Calculated properties

Y6Al2N (space group No. 225) | anisotropic Eliashberg theory in PBEsol | superconducting temperature by anisotropic Eliashberg theory: 0.6 K
LiPd4O5 (space group No. 10) | anisotropic Eliashberg theory in PBEsol | superconducting temperature by anisotropic Eliashberg theory: 0.0 K